Simulation summary

HgCdTe2 (R3m, No. 160) was studied in DFT (PBEsol), where its V/N equals 34.3 Å^3/atom.